Relaxed structures from a DFT study of SiH3 adsorbed on Si-terminated CoSi2(111) precovered with 4.0 (Cp) per nm²

They can include metastable forms and reference structures, such as a clean host or a free molecule. Learned potentials proposed many of the starting structures, and made any amorphous part.

A slab (C30Co48H30Si96), relaxed in rev-vdW-DF2 with the first 72 atoms held:
204
Lattice="13.1029 0 0 -6.5515 11.3475 0 0 0 30" pbc="T T F"
Si 4.368 0 6
Si 10.919 0 6
Si 1.092 1.891 6
Si 7.643 1.891 6
Si -2.184 3.783 6
Si 4.368 3.783 6
Si 1.092 5.674 6
Si 7.643 5.674 6
Si -2.184 7.565 6
Si 4.368 7.565 6
Si -5.46 9.456 6
Si 1.092 9.456 6
Co 2.184 0 6.772
Co 8.735 0 6.772
Co -1.092 1.891 6.772
Co 5.46 1.891 6.772
Co 2.184 3.783 6.772
Co 8.735 3.783 6.772
Co -1.092 5.674 6.772
Co 5.459 5.674 6.772
Co -4.368 7.565 6.772
Co 2.184 7.565 6.772
Co -1.092 9.456 6.772
Co 5.459 9.456 6.772
Si 0 0 7.544
Si 6.551 0 7.544
Si 3.276 1.891 7.544
Si 9.827 1.891 7.544
Si 0 3.783 7.544
Si 6.551 3.783 7.544
Si -3.276 5.674 7.544
Si 3.276 5.674 7.544
Si 0 7.565 7.544
Si 6.551 7.565 7.544
Si -3.276 9.456 7.544
Si 3.276 9.456 7.544
Si 2.184 0 9.088
Si 8.735 0 9.088
Si -1.092 1.891 9.088
Si 5.46 1.891 9.088
Si 2.184 3.783 9.088
Si 8.735 3.783 9.088
Si -1.092 5.674 9.088
Si 5.459 5.674 9.088
Si -4.368 7.565 9.088
Si 2.184 7.565 9.088
Si -1.092 9.456 9.088
Si 5.459 9.456 9.088
Co 0 0 9.861
Co 6.551 0 9.861
Co 3.276 1.891 9.861
Co 9.827 1.891 9.861
Co 0 3.783 9.861
Co 6.551 3.783 9.861
Co -3.276 5.674 9.861
Co 3.276 5.674 9.861
Co 0 7.565 9.861
Co 6.551 7.565 9.861
Co -3.276 9.456 9.861
Co 3.276 9.456 9.861
Si 4.368 0 10.633
Si 10.919 0 10.633
Si 1.092 1.891 10.633
Si 7.643 1.891 10.633
Si -2.184 3.783 10.633
Si 4.368 3.783 10.633
Si 1.092 5.674 10.633
Si 7.643 5.674 10.633
Si -2.184 7.565 10.633
Si 4.368 7.565 10.633
Si -5.46 9.456 10.633
Si 1.092 9.456 10.633
Si 13.017 -0.001 12.143
Si -0.078 11.326 12.144
Si 3.336 1.928 12.167
Si 9.884 1.923 12.169
Si -0.075 3.791 12.171
Si 6.482 3.808 12.175
Si -3.229 5.692 12.193
Si 3.322 5.663 12.193
Si -0.077 7.548 12.179
Si 6.474 7.536 12.175
Si -3.217 9.408 12.166
Si 3.338 9.397 12.187
Co 7.603 1.901 12.833
Co 1.07 1.91 12.879
Co 1.06 5.667 12.903
Co 7.627 5.677 12.912
Co 1.07 9.425 12.891
Co 7.614 9.421 12.859
Co 10.913 -0.001 13.091
Co -2.197 11.34 13.077
Co 4.386 3.787 13.194
Co 10.906 3.802 13.18
Co 4.381 7.511 13.238
Si 8.673 0.002 13.319
Co -2.182 7.578 13.25
Si -4.441 11.334 13.278
Si 2.136 3.789 13.546
Si 8.673 3.783 13.512
Si 2.13 7.544 13.561
Si 8.683 7.557 13.569
Si 5.529 9.447 13.74
Si -1.025 1.91 13.761
Si 5.546 1.871 13.772
Si -1.011 5.683 13.802
Si -0.996 9.459 13.801
Si 5.586 5.651 13.903
Si 7.947 1.843 15.096
Si 1.355 1.909 15.212
Si 1.404 5.622 15.234
Si 1.429 9.425 15.216
Si -5.144 9.481 15.18
Co 2.584 0.022 15.347
Si 4.804 0.009 15.349
Si 7.918 5.729 15.253
Si 11.403 0.022 15.433
Co 2.663 11.329 15.382
Si 4.84 3.698 15.478
Si -1.763 3.833 15.523
Si 4.872 7.552 15.54
Si -1.723 7.615 15.578
Co 2.623 3.72 15.745
Co 9.096 3.808 15.695
Co 2.627 7.515 15.76
Co -3.963 7.632 15.778
Co 5.877 9.487 16.022
Co 5.896 1.789 16.134
Co -0.741 1.934 16.062
Co -0.655 5.709 16.088
Co -0.65 9.541 16.124
Co 5.89 5.596 16.374
Si 3.589 5.615 16.485
Si 0.583 0.026 16.631
Si 10.018 1.838 16.559
Si 7.081 3.614 16.603
Si 3.566 9.521 16.592
Si -2.998 9.646 16.617
Si 3.534 1.746 16.676
Si -3.013 5.709 16.699
Si 0.749 11.344 16.726
Si 0.545 3.758 16.841
Si 0.59 7.609 16.831
Si 7.084 7.671 16.777
C 2.903 0.736 18.227
C 9.305 1.289 18.344
C 6.728 5.827 18.337
C 2.978 10.201 18.339
C 1.904 11.338 18.283
C 1.387 0.413 18.371
C -3.02 10.667 18.371
H 7.584 5.16 18.473
H 10.938 3.37 18.563
C 5.374 5.449 18.589
H 2.277 5.628 18.616
H -1.629 5.995 18.567
H -1.793 8.367 18.6
H 0.815 1.273 18.739
H 5.048 4.416 18.719
C -2.647 5.576 18.655
C 6.875 7.28 18.684
H -1.963 10.708 18.658
H 8.766 2.147 18.763
C 0.65 4.072 18.841
C 0.335 7.611 18.834
H -0.239 4.717 18.936
H 2.6 9.316 18.871
H 0.136 6.535 18.96
C 4.117 10.862 19.025
C 10.525 0.856 19.065
H 3.186 1.298 19.143
C 10.447 4.168 19.113
C -0.851 8.457 19.13
C 1.926 4.754 19.159
C 4.73 6.586 19.231
H 7.782 7.596 19.199
H 1.305 11.282 19.214
C 5.588 7.638 19.287
C -5.153 10.615 19.324
C -3.941 10.026 19.351
H 4.995 10.34 19.394
H 11.253 1.541 19.492
H 3.718 6.577 19.613
C -3.38 6.294 19.723
H 5.361 8.608 19.713
H -3.472 7.371 19.764
C 0.569 3.007 19.877
C 1.31 8.018 19.874
H 7.084 10.302 19.908
H 2.269 7.541 20.039
H -3.667 9.18 19.979
H -0.307 2.39 20.054
C 2.544 4.118 20.194
C -0.574 9.274 20.19
C 9.737 4.073 20.27
H 3.506 4.379 20.635
H -1.248 10.004 20.638
C 1.685 3.046 20.657
C 9.3 5.403 20.659
C 0.756 8.981 20.667
H 9.539 3.16 20.832
H 1.892 2.399 21.51
H 1.233 9.451 21.527
H 8.74 5.64 21.563
